Simulation summary

MoBr4* → MoBr3* + Br* on Si-terminated Mo3Si(110) with 7.4 Br nm⁻² preadsorbed, 1.35 nm² cell by harmonic transition-state theory on optB88-vdW//rev-vdW-DF2 (remark: the same calculation in rev-vdW-DF2 missed its lab check on clean surfaces' barriers; may be too fast, as any rise to the separated fragments isn't counted) => log10(k_1/s⁻¹), forward step, T = 200 °C -16.5, log10(k_1/s⁻¹), forward step, T = 300 °C -11.9, log10(k_1/s⁻¹), forward step, T = 400 °C -8.6, common logarithm of the reaction probability per surface collision from the gas phase at 300 °C, layer blocking not included -24.3
HBr* on NbSi2(10-12) (Si-terminated) with 6.5 Br per nm² pre-adsorbed, 1.53 nm² cell by rev-vdW-DF2 (remark: the surface itself rearranges) => net adsorbate charge (Bader partitioning of the electron density) -0.03 e, change in surface work function after adsorption 0.16 eV, maximum harmonic vibrational wavenumber of the adsorbate 2276 cm^-1
pristine GaN (10-10) facet, Ga atom (in CH3Ga; bonded to C, and to 2 N and Ga of the surface) of reacted GaMe3 (split into CH3Ga (on Ga and N) and 2 × CH3 (on Ga)), coverage 1.01 per nm² by r2SCAN ΔSCF on r2SCAN+rVV10 geometries (remark: its lab check passed, but had no case like this; its calibration, in a metal, may not carry over; other products may be lower) => Ga 2p3/2 BE (vs. E_vac of the adsorbate-free surface, one-point calibration to experiment) 1123.12 eV
surface-hydroxylated α-Al2O3(0001) with bridge-bonded OH at an areal density of 15.3 nm⁻², band of the Hf-O stretch of O bonded to two Al and Hf (mixed with the Al-O stretch of O bonded to two Al and Hf; one mode per cell) at the reacting site after the step O-HfCl3* + H2O → O-HfCl2(OH)* + HCl (earlier: HfCl4 binds at O-H and loses Cl as HCl), 1.4 nm² cell by r2SCAN+rVV10 (remark: not checked against measurements; the product may have lower forms) => infrared intensity I_⊥ (per cell, field perpendicular to the surface plane) 100 km/mol
La2O3(0001) (hexagonal phase, clean surface), Hf atom (bonded to 3 N and 5 C, and to O of the surface) of intact adsorbed HfCp(NMe2)3, coverage 0.83 per nm² by r2SCAN ΔSCF on r2SCAN+rVV10 geometries (remark: not checked against measurements; less sure for a transition metal in a compound) => initial-state part of the Hf 4f7/2 shift (relative to Hf bonded to 3 N and 5 C in gaseous HfCp(NMe2)3) 1.06 eV
NiSi2 [Fm-3m], interstitial Ti next to a vacancy of Ni, in a hole beside the vacant site by DFT (PBEsol) (remark: not checked against measurements; the real crystal may never be dilute in its defects) => formation energy referenced to Ti substituting for Ni -0.50 eV, formation energy above that of the most favorable Ti site, at the Ni-rich extreme where the formation energy of a native defect falls to zero 1.27 eV, formation energy above that of the most favorable Ti site, at the Si-rich extreme where the formation energy of a native defect falls to zero 0.00 eV, defect formation energy relative to the lowest-energy Ti site, with chemical potentials halfway between their extremes 0.56 eV
zinc-blende GaAs [F-43m], C at an interstitial site (C_i), neutral, 2 unpaired electrons, 1e20 defects/cm³ by HSE06 (partly with r2SCAN force constants) + T-matrix and Boltzmann transport (remark: the same calculation in r2SCAN missed its lab check; leaves out scattering by the defect's spin or reorientation; from a small supercell, whose images affect the defect strongly; rough, as an atom is too loosely held to be harmonic) => lattice thermal conductivity κ_L at 300 K with the defect modeled as a massless force-constant perturbation 27.5 W/m·K
reaction OH* → H* + O* on Ru/Si-terminated CsCl-type RuSi(110) precovered with 13.4 O per nm², 0.97 nm² cell by harmonic transition-state theory on rev-vdW-DF2 (remark: this method missed its lab check on clean surfaces' barriers; the surface itself rearranges; the layer rearranges into a lower form than its reference; the layer has a lower arrangement that the search missed; the barrier may be too high, as the path starts above the reactants' lowest state; counts from the reactant's rearranged layer; the top may be too high, as its layer is in a higher form than the reactant's; may include a further rebuilding of the surface) => log10(k_1/s⁻¹), forward step, T = 200 °C -6.0, log10(k_1/s⁻¹), forward step, T = 300 °C -2.8, log10(k_1/s⁻¹), forward step, T = 400 °C -0.6
bare tetragonal SrTiO3(001), SrO-ended, ordered monolayer of the phosphonic acid C6H7O3P (R-PO(OH)2 → RPO3H* + H*, R = phenyl, H* on a surface anion), 4.95 molecules per nm², 3 per cell by optB88-vdW on rev-vdW-DF2 geometries (remark: this kind of calculation missed its lab check; such changes were mostly too negative) => work function change upon coating (vacuum level shift, no band bending) 1.56 eV
3C-SiC, B-B pair (B_Si–B_Si), 3C polytype, charge -1, spin 1/2, about Cs symmetry, nucleus: Si with 4 C at 1.88 to 1.90 Å, 4.92 Å from the atom with the most spin, mean of 2 alike by r2SCAN on HSE06 geometries (remark: the isotropic part lacks core polarization) => ²⁹Si isotropic hyperfine coupling constant -10.9 MHz, axial component b of the ²⁹Si hyperfine tensor (A∥ = a + 2b) -2.25 MHz
rock-salt MgO, Cr replacing Mg (Cr_Mg), charge +2, spin 1, about C2h symmetry, nucleus: O with 1 Cr at 1.98 Å and 5 Mg at 2.12 to 2.27 Å, 1.98 Å from the atom with the most spin, mean of 2 alike by HSE06 hybrid DFT => ¹⁷O A-tensor eigenvalue of smallest magnitude -2.52 MHz, intermediate-magnitude principal value of the ¹⁷O hyperfine tensor -2.72 MHz, ¹⁷O A-tensor eigenvalue of largest magnitude 5.75 MHz, core contribution to the ¹⁷O Fermi contact term 1.34 MHz
bulk CrF3 crystal [R-3c], etch reaction CrF3(s) + 2 CH4(g) → CrF(CH3)2(g) + 2 HF(g) by HSE06-D3(BJ)//r2SCAN+rVV10 (remark: only r2SCAN+rVV10 has a lab check's verdict) => energy of the overall reaction per atom removed 6.39 eV
silicon dangling bond with three silicon neighbors after chlorine addition, close to the interface of HfSiO4 with Si(001), 0.6 Å into the Si from interface 2, the lower (001) face of Si against HfSiO4 by HSE06 hybrid DFT (remark: one site in one model; the site was built around H, so may be tight; a lower structure may be missing; not checked against measurements) => E_b(Cl) at constant q = 0 (vs. free Cl atom, E_b > 0 means bound) 3.82 eV, binding energy referenced to a single Cl atom in vacuum (p-type limit with E_F at the Si VBM, positive for exothermic binding) 3.73 eV, E_b vs. free Cl atom (E_F at Si midgap, positive if bound) 3.82 eV, E_b vs. free Cl atom (E_F = E_C of Si, positive if bound) 3.54 eV
the aqueous cleavage of the Ti-N bond of Ti(OH)3-NHTi(OH)3 (a cluster model of the oxidised surface of a nitride of Ti) by F⁻, 3 further explicit waters, etchant at 1 mol/L, a path on which the metal first binds the new group by ωB97M-V/SMD//B3LYP-D4 (remark: this method missed its lab check; includes the metal's uptake of water; the metal may hold too few waters; forms with a further bridge, which can be much lower, were left out) => electronic energy of the post-reaction complex with respect to the separated reactants -183.1 kJ mol⁻¹
gas-phase reaction CHCCHCCO → CHCCHC + CO by PBE0-D3(BJ) (remark: not checked against measurements; a species has a lower, rearranged form) => 298 K enthalpy of reaction 416.4 kJ mol⁻¹, ΔS_reaction (T = 298 K, P = 1 bar) 163 J/(mol K)
amorphous In-Ga-Zn oxide (In:Ga:Zn = 2:3:1), O atom (bonded to 3 Ga; 2.24 Å from the defect) at an O vacancy holding one H (charge +1; as H on metal; the missing O was bonded to 1 In and 2 Ga; nearest metals Ga at 1.6 Å, In at 2.5 Å, Ga at 2.8 Å, Ga at 2.8 Å and In at 3.2 Å) by HSE06 on r2SCAN geometries (remark: such values missed their lab check; a learned potential made the glass; includes a lasting rearrangement of the glass) => nuclear quadrupole coupling constant C_Q of ¹⁷O 5.35 MHz
isolated slab with 6 metal-atom layers built from bulk ferroelectric Pca21 ZrO2 in the (010) orientation, polar axis c, 2×1 cell, bare, doped with 1 Si for Zr per 54 Å² cell, dopants in the outermost cation layer by PBEsol on r2SCAN+rVV10 geometries (remark: the same calculation in r2SCAN+rVV10 missed its lab check) => E_seg (vs. middle of the slab, negative = favorable) -0.819 eV per Si
reaction of the HF2⁻ anion with Ga(OH)F(H2O)–NHGa(OH)2(H2O) (model compound for GaN) that cleaves the Ga–N linkage in water, 3 further explicit waters, etchant at 1 mol/L, a path on which the metal first binds the new group by PBE0-D3(BJ)/SMD//B3LYP-D4 (remark: this method missed its lab check; includes the metal's uptake of water; the metal may hold too few waters; forms with a further bridge, which can be much lower, were left out) => ΔG of the product complex vs. separated reactants (25 °C) -34.6 kJ mol⁻¹
V_Ga near the SiO2/GaN(1-100) interface, 3.4 Å into the GaN from interface 2, at a site bonded to 4 N by TASK (remark: one site in one model; the same calculation in HSE06 missed its lab check) => 0/-1 trap level above the GaN valence band edge 1.01 eV, -1/-2 trap level above the GaN valence band edge 1.43 eV, -2/-3 trap level above the GaN valence band edge 2.04 eV
α-cristobalite SiO2(101) slab bearing 4.9 single silanols (≡Si-OH) per square nanometer of surface, loss peak (mostly the O-H stretch of weakly hydrogen-bonded OH bonded to Si) in the infrared difference spectrum (after less before, reacting groups only, field normal to the surface, 20 cm-1 line width) of the step O-Ru(EtCp)* + N2H4 → O-Ru(NHNH2)* + EtCpH (earlier: Ru(EtCp)(dmpd) binds at O-H and loses dmpd as Hdmpd; dmpd = 2,4-dimethylpentadienyl), 1.6 nm² cell by r2SCAN+rVV10 (remark: not checked against measurements; the product may have lower forms) => integrated IR intensity of a single line as high as the loss peak, per cell 10 km/mol
m-ZrO2, Mg-Mg pair (Mg_Zr–Mg_Zr), charge -2, atom: O with 1 O at 1.49 Å, 1 Mg at 2.04 Å and 1 Zr at 2.23 Å, 2.0 Å from the defect by PBEsol ΔSCF on r2SCAN geometries (remark: such values missed their lab check) => O 1s core-level shift relative to the same site in the perfect crystal 1.73 eV, O 1s binding energy minus its site-averaged value in the defect-free lattice 1.51 eV
gaseous SeCl(OSiMe3), name: chloro(trimethylsiloxo)selenium by ωB97X-D3(BJ) => ZPVE 3.200 eV
AlN(0001) surface precovered with 3/4 ML OH and 1/4 ML H2O atop Al, with 8.0 HF per nm² then adsorbed, 1.00 nm² cell by r2SCAN+rVV10 (remark: a rebuilt layer, which a real surface needn't reach; from a provisional projection; the polar slab has an unscreened field; the starting surface has a lower form) => mean H-N ICOHP for added H bonded to 1 N -9.44 eV, ICOBI_avg (H–N) for added H with 1 H–N bonds 0.83
near-interface C_O plus H in an a-Al2O3/a-In3GaZn2O8 stack, 0.3 Å into the amorphous Al2O3 from interface 1 by HSE06 hybrid DFT (remark: one site in one model; its depth differs with its charge) => net spin polarization N↑ − N↓ in charge state +3 0.00 μ_B
the reaction Rh(C2H4)2(Cp)* → Rh(C2H4)(Cp)* + C2H4* on Rh(100) by optB88-vdW//rev-vdW-DF2 (remark: the same calculation in rev-vdW-DF2 missed its lab check; an adsorbate's ring lies on the surface, and has nearly left its metal; an earlier saddle may be higher) => E_TS − E_IS, with the adsorbed reactant as initial state 0.03 eV
Al,F-codoped polar orthorhombic Hf0.5Zr0.5O2 (Pca2₁) with Al on 6.25% of cation sites and F on 3.12% of anion sites, stress-free, one quasi-random Hf15Zr15Al2O62F2 cell, single domain, axis 1 the long one and 3 along the polarization as counted from fluorite by DFT-LDA (remark: not checked against measurements) => d33 -2.5 pm/V, d31 -2.7 pm/V, d32 -2.3 pm/V, d15 -3.3 pm/V, d24 7.9 pm/V, film piezoelectric modulus d33,f under substrate clamping, along c -4.07 pm/V
amorphous indium-zinc oxide (2:1 In:Zn), In atom (bonded to 6 O; 2.67 Å from the defect) at two interstitial H from a split H2 (charge 0; as one H on metal and a hydroxyl; the metals nearest to either H are Zn at 1.6 Å, Zn at 1.7 Å, In at 2.6 Å, Zn at 2.6 Å and In at 2.6 Å) by HSE06 on r2SCAN geometries (remark: such values missed their lab check, which had only other elements; a learned potential made the glass) => ¹¹⁵In quadrupolar coupling constant C_Q -287 MHz
gas-phase dissociative electron attachment e⁻ + As(SMe)3 → As(SMe)2 + SMe⁻ by ωB97M-V//ωB97X-D3(BJ) (remark: not checked against measurements) => E_th (thermochemical, 0 K) 0.63 eV
reaction Ir(C2H4)2(Cp)* → Ir(C2H4)2* + (Cp)* on Ir(111) precovered with 7.4 O per nm², 1.61 nm² cell by rev-vdW-DF2 (remark: this method missed its lab check on clean surfaces' barriers; the barrier may be far too high, as the path may not begin at the reactant's lowest pose; the clean surface's value is doubtful; DFT didn't follow the whole path) => change in transition-state energy from the clean surface, with both energies relative to the gas 0.69 eV
amorphous indium-zinc oxide (5:1 In:Zn), O atom (neighbours In at 2.08 Å (which has 5 O), In at 2.14 Å (6 O), In at 2.21 Å (6 O), In at 2.30 Å (6 O)), defect-free, quenched sample 5 by LAK ΔSCF on r2SCAN geometries (remark: not checked against measurements; a learned potential made the glass) => O 1s core-level binding energy shift relative to the O average in the defect-free film 0.21 eV
Si4O5N2 (amorphous), reaction Si-O + HBr → Si-Br + H-O of one molecule with one Si-O bond, at one 1.64 Å bond picked for a low transition state and for a low product, with the attacked Si bonded to 3 O and 1 N, and the leaving O to 2 Si at an angle of 94° to the bond by r2SCAN on r2SCAN+rVV10 geometries (remark: the same calculation in r2SCAN+rVV10 missed its lab check on reaction energies; a learned potential made the glass) => ΔE_r with respect to the isolated gas molecule and the empty glass host (exothermic if < 0) -0.10 eV
amorphous In-Ga oxide (In:Ga = 2:1), Ga atom (bonded to 5 O; 3.18 Å from the defect) at an O vacancy (charge +2; the missing O was bonded to 2 In and 1 Ga; nearest metals In at 2.2 Å, In at 2.2 Å, Ga at 2.9 Å, In at 3.1 Å and Ga at 3.2 Å) by LAK on r2SCAN geometries (remark: such values missed their lab check; a learned potential made the glass) => quadrupole interaction constant C_Q of the ⁷¹Ga nucleus -9.8 MHz